Relaxed structures from a DFT study of interstitial H in amorphous Sn-Zn oxide (Sn:Zn = 1:1)

They can include metastable forms and reference structures, such as a clean host or a free molecule. Learned potentials proposed many of the starting structures, and made any amorphous part.

A periodic cell (HO93Sn31Zn31, charge +1), relaxed in HSE06:
156
Lattice="12.5243 0 0 0 12.5243 0 0 0 12.5243" pbc="T T T"
Sn 11.831 5.881 0.05
Zn 4.921 5.536 0.127
O 8.835 7.96 0.119
Sn 6.021 1.858 0.165
Zn 1.103 10.298 0.203
O 7.873 3.112 0.26
O 1 6.85 0.253
Sn 4.292 8.7 0.254
O 4.024 1.395 0.411
O 6.269 8.802 0.43
Zn 8.27 11.499 0.354
O 9.795 0.292 0.504
O 1.507 2.221 0.851
Zn 2.597 0.297 1.093
Sn 3.271 3.162 1.133
O 5.244 3.756 1.231
O 4.025 6.973 1.272
O 11.077 7.177 1.46
Zn 2.153 6.224 1.597
O 12.196 4.755 1.714
Zn 11.614 9.056 1.809
Sn 12.465 2.811 1.92
O 6.436 1.617 2.132
O 10.348 2.616 2.129
Zn 8.652 3.761 2.061
Sn 9.083 7.33 2.083
O 0.765 9.918 2.068
O 4.353 9.533 2.227
Zn 6.45 9.494 2.247
O 7.836 10.879 2.161
O 12.262 0.78 2.314
Sn 10.253 0.649 2.393
O 2.411 4.48 2.361
O 9.488 5.474 2.682
O 7.246 7.683 2.795
O 9.92 8.97 2.794
O 10.869 11.31 2.809
O 2.378 11.957 2.838
Zn 6.843 0.019 3.011
O 3.724 2.305 3.11
Zn 11.476 5.886 3.149
Zn 4.058 7.646 3.174
Sn 0.398 11.537 3.188
Sn 5.679 3.17 3.314
O 2.149 7.129 3.396
O 8.742 0.302 3.633
O 7.509 3.942 3.602
Sn 9.171 10.546 3.718
O 0.643 2.896 3.792
Sn 3.763 10.867 3.772
O 5.684 11.264 3.863
Sn 2.556 3.631 4.209
O 4.506 4.468 4.379
O 0.113 9.933 4.536
H 2.04 5.937 4.562
O 12.01 7.092 4.573
Sn 1.186 8.271 4.647
Zn 8.712 5.097 4.667
O 5.173 7.481 4.723
O 9.124 7.158 4.76
Sn 7.171 7.712 4.828
O 2.986 9.347 4.762
O 7.728 9.631 4.794
O 5.927 2.014 4.968
O 0.201 12.435 5.06
Zn 12.289 1.895 5.234
O 1.923 5.23 5.241
Zn 4.228 1.301 5.348
O 9.941 11.341 5.405
O 3.58 12.05 5.424
Zn 9.08 0.615 5.611
Zn 6.465 10.859 5.673
O 2.684 2.413 5.845
O 10.436 5.032 5.76
O 10.381 1.962 5.881
Zn 5.039 5.548 5.878
O 7.061 6.002 5.917
Sn 10.639 7.072 6.122
Sn 11.715 10.83 6.106
Zn 3.998 8.346 6.238
Zn 1.908 12.166 6.224
O 7.341 12.515 6.273
Zn 6.836 2.741 6.456
O 1.679 7.801 6.514
O 10.8 9.07 6.579
O 0.139 3.155 6.694
O 5.605 9.409 6.684
Sn 10.708 3.556 7.137
Zn 2.016 5.909 7.096
O 0.973 10.579 7.13
O 8.552 3.696 7.339
O 3.934 6.584 7.266
O 5.848 4.284 7.36
O 1.189 0.67 7.741
Sn 1.831 2.578 7.713
O 9.101 6.756 7.655
Sn 7.47 5.542 7.9
O 11.845 7.053 7.852
Zn 0.612 8.574 7.931
O 7.884 10.37 7.935
Zn 9.707 9.9 8.028
O 11.214 11.416 8.01
O 6.577 1.794 8.239
Sn 7.228 12.33 8.235
O 3.745 2.158 8.41
O 1.805 4.454 8.376
Sn 6.239 9.321 8.563
O 6.288 7.13 8.663
O 11.179 2.365 8.806
Zn 10.679 0.522 8.948
Sn 0.696 11.587 8.925
Zn 8.349 2.502 8.956
O 10.682 4.822 8.952
O 8.797 0.572 9.084
Sn 5.332 3.246 9.067
O 4.178 8.899 9.066
O 5.766 11.354 9.154
Sn 4.301 6.79 9.279
Sn 10.381 6.782 9.254
O 10.079 8.766 9.525
O 7.103 4.336 9.634
O 1.159 9.61 9.585
O 4.247 4.803 9.739
O 2.62 11.922 9.676
O 2.347 6.599 9.917
Zn 3.446 1.221 10.156
Sn 3.104 10.106 10.246
O 1.835 2.448 10.288
O 12.057 12.445 10.33
Sn 11.236 3.56 10.447
Sn 2.222 4.526 10.384
O 8.577 6.464 10.362
O 6.995 9.265 10.407
O 9.228 2.997 10.588
O 5.271 2.18 10.796
O 0.264 4.731 11.04
O 11.454 7.262 11.025
Zn 1.206 7.66 11.051
Zn 6.178 11.104 11.097
O 4.961 7.258 11.222
Sn 8.245 4.656 11.339
Sn 7.072 7.617 11.508
Sn 10.19 8.924 11.484
O 9.312 10.695 11.486
Zn 0.734 1.283 11.562
O 4.455 10.45 11.673
Zn 10.997 11.706 11.794
O 2.423 9.033 11.889
O 11.583 2.304 12.001
O 10.227 4.824 11.973
O 6.798 0.049 12.191
O 3.154 4.554 12.183
Zn 9.58 2.072 12.314
O 1.419 12.112 12.33
O 6.93 5.786 12.367
O 11.682 9.867 12.402

A periodic cell (HO93Sn31Zn31, charge +1), relaxed in r2SCAN:
156
Lattice="12.5243 0 0 0 12.5243 0 0 0 12.5243" pbc="T T T"
Sn 11.812 5.901 0.031
Zn 1.091 10.333 0.028
Sn 5.967 1.846 0.145
Zn 4.866 5.551 0.127
O 1.145 12.195 0.088
O 7.809 3.064 0.157
O 0.956 6.95 0.22
Sn 4.198 8.754 0.275
Zn 8.255 11.442 0.293
O 9.791 0.265 0.447
O 6.177 8.843 0.412
O 3.965 1.418 0.462
O 10.845 7.487 0.893
O 1.475 2.26 0.999
Zn 2.528 0.374 1.171
Sn 3.242 3.22 1.19
O 5.25 3.779 1.241
O 3.989 6.983 1.262
O 12.254 4.872 1.647
Zn 2.019 6.284 1.601
Zn 11.56 9.112 1.732
Sn 12.345 2.955 1.898
Zn 8.512 3.722 1.908
Sn 9.034 7.314 1.912
O 10.249 2.625 2.024
O 0.832 9.822 1.973
O 6.425 1.608 2.126
O 7.858 10.825 2.113
Zn 6.404 9.499 2.235
O 4.294 9.589 2.221
Sn 10.26 0.643 2.34
O 9.319 5.434 2.288
H 1.42 9.072 2.331
O 2.504 4.641 2.411
O 12.223 0.942 2.644
O 10.966 11.238 2.595
O 7.228 7.728 2.742
O 9.957 8.871 2.805
O 2.351 11.928 2.872
Zn 6.857 12.503 2.938
O 2.017 7.717 3.008
Zn 4.043 7.637 3.121
O 3.709 2.402 3.16
Sn 0.399 11.545 3.227
Sn 5.714 3.186 3.323
O 8.747 0.263 3.559
O 7.588 3.885 3.62
Sn 9.211 10.498 3.653
O 0.465 3.26 3.846
Sn 3.79 10.863 3.823
O 5.741 11.206 3.834
Sn 2.652 3.851 4.264
Zn 9.036 5.048 4.278
O 4.602 4.559 4.418
O 0.139 9.88 4.5
O 9.104 6.993 4.646
O 5.14 7.526 4.648
O 12.118 7.015 4.72
Zn 12.463 4.976 4.811
Sn 7.172 7.68 4.79
Sn 1.253 8.163 4.759
O 7.835 9.584 4.821
O 2.982 9.409 4.886
O 5.944 2.049 4.991
Zn 12.28 1.841 5.125
O 0.261 12.419 5.105
O 10.064 11.422 5.227
O 1.824 5.373 5.251
Zn 4.232 1.371 5.367
O 3.635 12.103 5.44
Zn 9.072 0.615 5.543
O 10.621 4.952 5.627
Zn 6.546 10.809 5.639
O 10.384 1.933 5.827
O 2.684 2.486 5.799
Zn 5.105 5.572 5.959
Sn 10.596 7.136 6.043
Sn 11.719 10.789 6.1
O 6.947 6.26 6.171
Zn 4.016 8.332 6.249
Zn 1.956 12.111 6.238
O 7.382 12.479 6.202
Zn 6.905 2.846 6.417
O 10.634 9.122 6.5
O 0.128 3.19 6.565
O 1.845 7.828 6.626
O 5.636 9.386 6.639
Sn 10.697 3.492 7.135
Zn 2.071 5.891 7.12
O 0.972 10.562 7.138
O 3.989 6.556 7.289
O 8.593 3.721 7.356
O 5.895 4.306 7.383
O 9.216 6.745 7.523
Sn 1.799 2.58 7.647
O 1.185 0.664 7.7
O 11.908 7.138 7.756
O 7.876 10.388 7.926
Sn 7.54 5.605 8.043
Zn 0.702 8.563 7.985
O 11.176 11.397 8.011
O 6.541 1.781 8.144
Zn 9.685 9.868 8.094
Sn 7.191 12.345 8.176
O 3.692 2.131 8.379
O 1.764 4.428 8.377
Sn 6.204 9.36 8.536
O 11.273 2.295 8.775
O 10.866 4.784 8.824
O 6.297 7.161 8.897
Sn 0.643 11.614 8.919
Zn 10.615 0.505 8.971
Zn 8.281 2.496 8.958
Sn 5.29 3.21 9.032
O 4.13 8.917 8.981
O 8.744 0.57 9.106
Sn 10.476 6.745 9.149
O 5.69 11.391 9.098
Sn 4.252 6.791 9.292
O 9.962 8.68 9.554
O 1.135 9.633 9.594
O 7.05 4.143 9.658
O 4.222 4.786 9.75
O 2.526 11.967 9.776
O 2.289 6.599 9.861
O 8.596 6.175 9.959
Zn 3.408 1.222 10.169
Sn 3.104 10.123 10.195
O 12.027 12.472 10.344
O 1.821 2.425 10.37
Sn 11.272 3.549 10.409
Sn 2.207 4.506 10.393
O 6.908 9.377 10.4
O 9.286 2.955 10.537
O 5.19 2.09 10.758
O 11.568 7.222 10.858
O 0.276 4.726 11.039
Zn 1.135 7.67 10.978
Zn 6.114 11.168 11.065
O 4.792 7.335 11.229
Sn 8.231 4.621 11.274
Sn 6.87 7.675 11.412
Sn 10.229 8.774 11.541
O 9.333 10.574 11.525
Zn 0.698 1.306 11.614
O 4.391 10.527 11.665
O 10.213 4.872 11.845
O 2.377 9.054 11.841
Zn 10.975 11.65 11.762
O 11.586 2.346 12.046
O 6.816 5.782 12.144
O 6.779 0.033 12.204
O 3.129 4.576 12.204
Zn 9.577 2.038 12.261
O 11.738 9.881 12.319
O 8.629 7.848 12.42

A periodic cell (HO93Sn31Zn31, charge +1), relaxed in HSE06:
156
Lattice="12.5243 0 0 0 12.5243 0 0 0 12.5243" pbc="T T T"
Sn 11.804 5.88 0.024
Zn 1.076 10.338 0.03
O 1.203 12.196 0.025
O 7.802 3.073 0.15
Zn 4.86 5.556 0.138
Sn 5.965 1.851 0.153
O 0.936 6.924 0.236
Sn 4.183 8.755 0.28
Zn 8.255 11.451 0.286
O 9.798 0.262 0.432
O 6.155 8.839 0.427
O 3.977 1.438 0.502
O 10.83 7.477 0.866
O 1.474 2.266 1.027
Zn 2.519 0.383 1.174
Sn 3.242 3.225 1.199
O 5.24 3.794 1.266
O 3.976 6.998 1.269
O 12.232 4.843 1.628
Zn 2.016 6.288 1.623
Zn 11.547 9.107 1.71
Sn 12.364 2.95 1.944
Zn 8.527 3.725 1.9
Sn 9.029 7.314 1.886
O 10.276 2.602 2.002
O 0.812 9.827 1.979
O 6.423 1.624 2.126
O 7.86 10.83 2.117
Zn 6.404 9.502 2.244
O 4.282 9.6 2.214
Sn 10.275 0.626 2.313
O 9.317 5.45 2.283
H 1.398 9.088 2.333
O 2.488 4.627 2.421
O 12.227 0.919 2.63
O 10.97 11.229 2.597
O 7.249 7.725 2.739
O 9.941 8.867 2.78
O 2.33 11.904 2.866
Zn 6.864 12.516 2.939
O 2.006 7.714 3.032
Zn 4.032 7.668 3.134
O 3.72 2.419 3.182
Sn 0.388 11.538 3.244
Sn 5.725 3.205 3.32
O 8.774 0.261 3.536
O 7.588 3.904 3.601
Sn 9.208 10.487 3.637
Sn 3.781 10.863 3.812
O 5.723 11.218 3.825
O 0.46 3.25 3.867
Sn 2.676 3.866 4.272
Zn 9.053 5.059 4.268
O 4.615 4.57 4.421
O 0.15 9.884 4.513
O 5.17 7.551 4.645
O 9.116 6.996 4.665
O 12.132 7.019 4.756
Sn 7.193 7.67 4.778
Sn 1.252 8.174 4.769
O 7.822 9.578 4.796
Zn 12.476 4.967 4.853
O 2.994 9.401 4.864
O 5.945 2.067 4.98
O 0.238 12.412 5.106
Zn 12.265 1.842 5.155
O 10.062 11.392 5.205
Zn 4.218 1.375 5.289
O 1.835 5.354 5.269
O 3.608 12.114 5.4
Zn 9.085 0.595 5.523
O 10.629 4.952 5.64
Zn 6.539 10.804 5.632
O 10.372 1.94 5.843
O 2.69 2.501 5.793
Zn 5.124 5.584 5.973
Sn 10.603 7.135 6.056
Sn 11.71 10.782 6.1
O 6.957 6.287 6.186
Zn 1.946 12.117 6.233
O 7.39 12.469 6.21
Zn 4.033 8.345 6.252
Zn 6.872 2.844 6.44
O 10.642 9.117 6.502
O 0.124 3.186 6.588
O 1.851 7.837 6.62
O 5.612 9.43 6.678
Sn 10.689 3.497 7.141
Zn 2.092 5.896 7.132
O 0.963 10.574 7.13
O 3.997 6.569 7.306
O 8.597 3.738 7.371
O 5.906 4.32 7.404
O 9.231 6.737 7.522
Sn 1.819 2.591 7.63
O 1.205 0.681 7.707
O 11.902 7.15 7.763
Zn 0.705 8.568 7.98
O 7.871 10.383 7.95
O 11.182 11.396 7.99
Sn 7.551 5.607 8.05
Zn 9.682 9.85 8.1
O 6.537 1.778 8.157
Sn 7.199 12.342 8.174
O 3.699 2.161 8.382
O 1.781 4.418 8.383
Sn 6.198 9.37 8.556
O 11.235 2.306 8.768
O 10.897 4.788 8.813
Zn 10.621 0.504 8.946
O 6.299 7.164 8.907
Sn 0.658 11.616 8.904
Zn 8.28 2.495 8.958
O 4.136 8.912 9.015
O 8.744 0.565 9.091
Sn 5.296 3.218 9.051
Sn 10.481 6.734 9.146
O 5.708 11.404 9.103
Sn 4.264 6.787 9.305
O 9.958 8.658 9.564
O 1.14 9.65 9.58
O 7.041 4.141 9.666
O 2.544 11.945 9.739
O 4.223 4.787 9.755
O 8.615 6.13 9.922
O 2.306 6.582 9.87
Zn 3.407 1.219 10.139
Sn 3.087 10.11 10.201
O 12.027 12.443 10.314
O 1.842 2.43 10.385
Sn 11.262 3.557 10.393
Sn 2.21 4.494 10.397
O 6.883 9.372 10.415
O 9.278 2.972 10.533
O 5.192 2.096 10.774
O 11.559 7.205 10.856
O 0.275 4.718 11.028
Zn 1.15 7.629 11.002
Zn 6.076 11.187 11.068
O 4.787 7.336 11.242
Sn 8.226 4.619 11.261
Sn 6.845 7.69 11.435
Sn 10.228 8.749 11.539
O 9.331 10.54 11.544
Zn 0.694 1.309 11.598
O 4.369 10.51 11.667
Zn 10.961 11.626 11.726
O 10.205 4.871 11.837
O 2.368 9.048 11.844
O 11.581 2.333 11.98
O 6.821 5.791 12.118
O 6.761 0.037 12.22
O 3.129 4.561 12.207
Zn 9.595 2.053 12.257
O 11.731 9.864 12.305
O 8.617 7.842 12.41

A periodic cell (HO93Sn31Zn31, charge +1), relaxed in r2SCAN:
156
Lattice="12.5243 0 0 0 12.5243 0 0 0 12.5243" pbc="T T T"
Sn 5.974 1.861 0.141
O 7.787 3.076 0.149
Zn 4.846 5.568 0.063
Sn 11.81 5.899 0.054
Zn 1.076 10.365 0.161
O 0.945 6.958 0.253
Zn 8.24 11.415 0.31
O 9.771 0.247 0.433
Sn 4.166 8.779 0.417
O 4.012 1.459 0.52
O 6.156 8.827 0.454
O 1.501 2.258 0.945
O 10.847 7.502 0.898
Zn 2.535 0.38 1.093
Sn 3.243 3.247 1.188
O 5.236 3.847 1.272
O 4.048 6.934 1.334
Zn 2.019 6.359 1.628
O 12.23 4.834 1.654
Sn 12.323 2.902 1.798
Zn 11.612 9.101 1.764
Zn 8.478 3.729 1.911
Sn 9.025 7.324 1.913
O 10.205 2.615 1.984
O 0.765 9.961 2.027
O 6.435 1.669 2.138
O 7.824 10.831 2.139
O 4.364 9.864 2.161
Sn 10.218 0.639 2.335
O 9.311 5.438 2.279
Zn 6.376 9.487 2.274
O 2.49 4.665 2.413
O 12.208 0.895 2.475
O 10.864 11.268 2.694
O 7.214 7.705 2.754
O 9.944 8.877 2.802
Zn 6.889 0.024 2.904
O 2.314 12.117 2.864
O 3.711 2.457 3.182
Sn 0.37 11.531 3.194
Sn 5.683 3.222 3.325
Zn 4.205 6.572 3.273
O 2.318 7.401 3.281
O 8.724 0.307 3.59
O 7.548 3.931 3.623
Sn 9.178 10.491 3.679
Sn 3.829 11.131 3.703
O 0.436 3.191 3.8
H 3.296 8.832 3.865
O 5.751 11.408 3.923
Sn 2.556 3.8 4.257
O 4.537 4.784 4.3
Zn 9.028 5.055 4.264
O 0.136 9.858 4.546
O 9.087 6.993 4.649
O 12.05 6.966 4.635
Sn 1.152 8.111 4.649
O 3.086 9.464 4.595
O 5.14 7.541 4.662
Zn 12.399 4.914 4.763
Sn 7.162 7.67 4.803
O 7.756 9.59 4.812
Zn 12.24 1.833 5.141
O 5.853 2.22 5.078
O 0.192 12.412 5.067
O 1.731 5.287 5.282
O 9.977 11.389 5.305
O 3.58 12.139 5.463
Zn 9.041 0.61 5.565
Zn 4.25 1.394 5.596
O 10.596 4.935 5.62
Zn 6.498 10.826 5.673
O 2.653 2.496 5.828
O 10.354 1.929 5.853
Zn 5.112 5.541 6.036
Sn 10.588 7.122 6.03
Sn 11.68 10.772 6.104
O 6.944 6.276 6.219
Zn 4.009 8.299 6.224
Zn 1.883 12.167 6.218
O 7.334 12.512 6.227
Zn 6.963 2.873 6.458
O 1.916 7.9 6.482
O 10.602 9.096 6.493
O 0.103 3.17 6.571
O 5.542 9.431 6.673
Zn 2.056 5.907 7.088
O 0.96 10.563 7.122
Sn 10.69 3.49 7.153
O 3.958 6.549 7.319
O 8.599 3.731 7.395
O 5.899 4.318 7.41
O 9.252 6.738 7.524
O 1.118 0.672 7.698
Sn 1.761 2.585 7.699
O 11.972 7.141 7.71
Zn 0.782 8.573 7.923
O 7.838 10.374 7.918
O 11.163 11.364 8.02
Sn 7.556 5.624 8.087
Zn 9.647 9.841 8.092
O 6.552 1.792 8.168
Sn 7.191 12.346 8.2
O 3.716 2.116 8.306
O 1.749 4.458 8.364
Sn 6.151 9.38 8.563
O 11.261 2.295 8.795
O 10.924 4.787 8.823
Zn 10.624 0.495 8.939
O 6.286 7.168 8.931
Sn 0.649 11.582 8.918
Zn 8.28 2.488 8.997
Sn 5.283 3.21 9.045
O 4.109 8.918 9.044
O 8.753 0.56 9.121
Sn 10.533 6.748 9.13
O 5.687 11.418 9.129
Sn 4.235 6.806 9.329
O 9.99 8.669 9.553
O 1.148 9.598 9.595
O 2.583 11.926 9.622
O 7.043 4.131 9.685
O 4.208 4.787 9.745
O 8.644 6.13 9.92
O 2.269 6.611 9.886
Zn 3.411 1.169 10.079
O 1.808 2.423 10.234
Sn 3.081 10.126 10.28
O 12.018 12.461 10.328
Sn 11.273 3.551 10.426
Sn 2.193 4.523 10.376
O 6.886 9.389 10.419
O 9.297 2.953 10.561
O 5.153 2.071 10.75
O 11.58 7.205 10.868
Zn 1.13 7.711 11.011
O 0.281 4.705 11.071
Zn 6.092 11.182 11.097
Sn 8.237 4.634 11.279
O 4.759 7.319 11.278
Sn 6.825 7.701 11.448
Zn 0.712 1.284 11.526
O 9.294 10.543 11.526
Sn 10.232 8.759 11.551
O 4.395 10.521 11.707
Zn 10.925 11.627 11.709
O 10.218 4.865 11.861
O 2.372 9.054 11.924
O 11.617 2.329 12.069
O 6.818 5.79 12.127
O 6.783 0.047 12.226
O 3.12 4.568 12.181
Zn 9.57 2.034 12.281
O 11.736 9.894 12.282
O 1.442 12.167 12.287
O 8.621 7.829 12.413

A periodic cell (HO93Sn31Zn31, charge +1), relaxed in HSE06:
156
Lattice="12.5243 0 0 0 12.5243 0 0 0 12.5243" pbc="T T T"
Sn 11.803 5.883 0.043
Sn 5.972 1.857 0.144
O 7.775 3.084 0.143
Zn 4.839 5.577 0.068
Zn 1.074 10.368 0.162
O 0.927 6.938 0.267
Zn 8.249 11.431 0.304
O 9.783 0.251 0.425
Sn 4.162 8.78 0.407
O 4.012 1.484 0.541
O 6.143 8.815 0.458
O 10.835 7.491 0.874
O 1.498 2.275 0.989
Zn 2.516 0.407 1.103
Sn 3.242 3.261 1.194
O 5.221 3.869 1.296
O 4.032 6.954 1.335
O 12.21 4.816 1.634
Zn 2.015 6.375 1.649
Zn 11.605 9.096 1.74
Sn 12.333 2.905 1.843
Zn 8.489 3.742 1.9
Sn 9.024 7.327 1.887
O 10.222 2.601 1.968
O 0.746 9.968 2.028
O 6.423 1.682 2.131
O 4.357 9.859 2.143
O 7.831 10.838 2.141
Sn 10.227 0.629 2.318
O 9.311 5.458 2.278
Zn 6.381 9.488 2.27
O 2.482 4.664 2.418
O 12.201 0.895 2.503
O 10.865 11.266 2.687
O 7.237 7.706 2.756
O 9.934 8.873 2.779
Zn 6.892 0.04 2.915
O 2.307 12.085 2.856
O 3.719 2.477 3.205
Sn 0.363 11.522 3.197
Sn 5.691 3.249 3.31
Zn 4.216 6.595 3.279
O 2.312 7.41 3.311
O 8.743 0.314 3.571
O 7.543 3.959 3.598
Sn 9.179 10.48 3.657
Sn 3.82 11.102 3.682
O 0.442 3.197 3.818
H 3.256 8.811 3.87
O 5.732 11.411 3.906
Sn 2.57 3.825 4.257
O 4.541 4.798 4.298
Zn 9.039 5.07 4.257
O 3.092 9.457 4.594
O 0.149 9.851 4.554
O 9.1 7 4.673
O 12.057 6.962 4.68
O 5.171 7.551 4.666
Sn 1.144 8.104 4.676
Zn 12.409 4.898 4.826
Sn 7.185 7.667 4.797
O 7.753 9.587 4.79
O 5.862 2.234 5.045
O 0.184 12.395 5.063
Zn 12.233 1.826 5.155
O 1.744 5.281 5.301
O 9.985 11.359 5.275
Zn 4.228 1.394 5.439
O 3.56 12.142 5.409
Zn 9.059 0.585 5.548
O 10.596 4.932 5.642
Zn 6.493 10.824 5.658
O 2.67 2.52 5.817
O 10.351 1.928 5.868
Zn 5.13 5.557 6.041
Sn 10.589 7.119 6.053
Sn 11.68 10.763 6.097
O 6.959 6.29 6.224
Zn 4.026 8.308 6.229
Zn 1.884 12.155 6.21
O 7.344 12.503 6.233
Zn 6.923 2.862 6.479
O 1.914 7.905 6.491
O 10.62 9.091 6.502
O 0.101 3.163 6.585
O 5.534 9.46 6.699
Zn 2.077 5.907 7.106
O 0.954 10.573 7.119
Sn 10.682 3.486 7.16
O 3.965 6.559 7.33
O 8.598 3.736 7.403
O 5.904 4.327 7.425
O 9.256 6.731 7.531
O 1.157 0.683 7.703
Sn 1.787 2.593 7.669
O 11.956 7.144 7.725
Zn 0.771 8.576 7.927
O 7.838 10.37 7.939
O 11.175 11.369 7.995
Sn 7.56 5.619 8.086
Zn 9.652 9.83 8.099
O 6.542 1.786 8.181
Sn 7.194 12.342 8.194
O 3.708 2.154 8.339
O 1.759 4.44 8.372
Sn 6.154 9.382 8.573
O 11.233 2.305 8.794
O 10.93 4.787 8.819
Zn 10.627 0.493 8.924
O 6.285 7.167 8.926
Sn 0.662 11.588 8.904
Zn 8.278 2.484 8.996
O 8.751 0.556 9.098
Sn 5.287 3.216 9.061
Sn 10.527 6.736 9.136
O 4.118 8.911 9.062
O 5.704 11.418 9.127
Sn 4.247 6.799 9.335
O 9.985 8.649 9.562
O 1.156 9.617 9.579
O 2.579 11.914 9.641
O 7.037 4.132 9.684
O 4.208 4.788 9.749
O 8.647 6.103 9.901
O 2.285 6.595 9.89
Zn 3.399 1.182 10.079
O 1.818 2.43 10.277
Sn 3.072 10.11 10.272
O 12.02 12.437 10.302
Sn 11.263 3.558 10.417
Sn 2.194 4.508 10.38
O 6.871 9.377 10.424
O 9.29 2.964 10.562
O 5.166 2.083 10.767
O 11.57 7.191 10.865
Zn 1.145 7.673 11.03
O 0.276 4.707 11.054
Zn 6.067 11.189 11.093
Sn 8.231 4.629 11.265
O 4.762 7.318 11.28
Zn 0.696 1.285 11.52
Sn 6.814 7.706 11.459
Sn 10.233 8.742 11.548
O 9.305 10.521 11.546
O 4.379 10.502 11.696
Zn 10.934 11.606 11.7
O 10.208 4.867 11.851
O 2.371 9.05 11.919
O 11.614 2.335 12.03
O 6.824 5.796 12.104
O 6.767 0.045 12.236
O 3.121 4.558 12.18
Zn 9.592 2.055 12.288
O 11.739 9.869 12.266
O 1.409 12.182 12.314
O 8.613 7.831 12.407

A periodic cell (HO93Sn31Zn31, charge -1), relaxed in r2SCAN:
156
Lattice="12.5243 0 0 0 12.5243 0 0 0 12.5243" pbc="T T T"
Sn 11.811 5.864 0.032
Sn 6.003 1.798 0.135
O 7.782 3.059 0.132
Zn 4.859 5.593 0.158
Zn 1.059 10.375 0.153
O 0.941 6.92 0.264
Sn 4.171 8.786 0.318
Zn 8.255 11.403 0.342
O 9.78 0.24 0.426
O 6.156 8.909 0.371
O 4.017 1.458 0.488
O 10.828 7.486 0.824
O 1.506 2.224 0.98
Zn 2.564 0.354 1.132
Sn 3.259 3.223 1.21
O 5.228 3.913 1.322
O 3.999 7.009 1.306
O 12.194 4.804 1.644
Zn 2.039 6.289 1.632
Sn 8.994 7.341 1.816
Zn 11.656 9.008 1.769
O 10.23 2.581 1.944
Sn 12.341 2.879 1.86
Zn 8.532 3.668 1.89
O 0.744 9.96 2.005
O 6.406 1.676 2.126
O 7.961 10.775 2.13
O 9.206 5.449 2.207
O 4.311 9.629 2.232
Zn 6.403 9.624 2.218
Sn 10.156 0.605 2.353
O 2.464 4.601 2.429
O 12.173 0.861 2.471
O 7.247 7.861 2.621
O 10.82 11.255 2.72
O 10.025 8.768 2.821
O 2.33 12.022 2.857
O 3.752 2.426 3.205
O 2.143 7.41 3.2
Zn 4.07 7.626 3.169
Sn 0.344 11.52 3.187
Sn 5.751 3.301 3.299
Zn 6.728 0.4 3.53
O 8.678 0.405 3.631
O 7.729 3.653 3.663
Sn 9.17 10.348 3.68
O 0.421 3.189 3.819
Sn 3.766 10.928 3.773
O 5.732 11.286 3.833
H 6.918 5.77 4.132
Zn 9.001 5.053 4.216
Sn 2.676 3.864 4.292
O 4.632 4.559 4.52
O 0.031 9.873 4.506
Zn 12.466 4.957 4.744
O 9.156 6.939 4.681
O 12.152 7.002 4.686
Sn 7.149 7.446 4.67
O 5.077 7.621 4.738
Sn 1.234 8.243 4.671
O 7.761 9.423 4.818
O 2.884 9.526 4.828
O 5.984 1.968 4.887
Zn 12.273 1.831 5.144
O 0.193 12.411 5.064
Zn 4.193 1.397 5.237
O 1.782 5.267 5.335
O 9.922 11.324 5.295
O 3.597 12.148 5.404
Zn 9.076 0.576 5.574
O 10.662 4.905 5.597
Zn 6.523 10.676 5.62
O 2.676 2.47 5.792
O 10.395 1.874 5.891
Zn 5.134 5.706 6.027
Sn 10.649 7.102 6.018
Sn 11.657 10.786 6.091
O 7.33 12.429 6.143
Zn 3.92 8.406 6.244
Zn 1.92 12.108 6.196
Zn 6.898 2.849 6.363
O 1.869 7.869 6.548
O 10.656 9.077 6.536
O 0.132 3.155 6.579
O 6.81 6.689 6.555
O 5.37 9.61 6.753
Sn 10.708 3.486 7.127
Zn 2.04 5.933 7.137
O 0.937 10.573 7.106
O 8.611 3.73 7.348
O 5.935 4.321 7.332
O 3.948 6.593 7.375
O 9.321 6.672 7.506
Sn 1.803 2.584 7.644
O 1.15 0.674 7.662
O 12.006 7.109 7.736
Zn 0.74 8.597 7.936
O 7.809 10.359 7.887
O 11.145 11.382 8.002
O 6.535 1.795 8.077
Sn 7.577 5.642 8.087
Zn 9.611 9.804 8.056
Sn 7.142 12.34 8.12
O 3.706 2.147 8.35
O 1.764 4.432 8.385
Sn 6.109 9.402 8.561
O 11.252 2.27 8.776
O 10.959 4.757 8.814
Zn 10.588 0.487 8.936
Zn 8.283 2.493 8.928
Sn 0.632 11.619 8.888
O 8.713 0.56 9.03
Sn 5.298 3.223 9.002
Sn 10.561 6.718 9.119
O 4.084 8.926 9.107
O 5.669 11.456 9.127
O 6.293 7.175 9.154
Sn 4.217 6.808 9.364
O 9.985 8.644 9.523
O 7.05 4.126 9.644
O 1.116 9.653 9.58
O 2.57 11.971 9.605
O 4.224 4.779 9.753
O 8.677 6.088 9.895
O 2.26 6.579 9.919
Zn 3.434 1.194 10.115
O 1.84 2.411 10.325
Sn 3.038 10.176 10.272
O 12.008 12.463 10.322
Sn 11.274 3.517 10.404
Sn 2.209 4.489 10.399
O 6.88 9.445 10.395
O 9.28 2.93 10.533
O 5.209 2.07 10.731
O 11.6 7.195 10.846
Zn 1.13 7.685 11.031
O 0.281 4.68 11.066
Zn 6.094 11.171 11.086
Sn 8.226 4.615 11.265
O 4.715 7.328 11.314
Sn 6.799 7.706 11.362
Sn 10.237 8.762 11.513
O 9.297 10.546 11.506
Zn 0.727 1.276 11.561
O 4.35 10.584 11.711
Zn 10.923 11.624 11.707
O 10.214 4.837 11.839
O 2.343 9.066 11.886
O 11.616 2.301 12.024
O 6.806 5.796 12.087
O 6.82 0.023 12.186
O 3.131 4.563 12.213
Zn 9.592 2.022 12.265
O 8.609 7.819 12.314
O 11.739 9.884 12.257
O 1.489 12.162 12.283
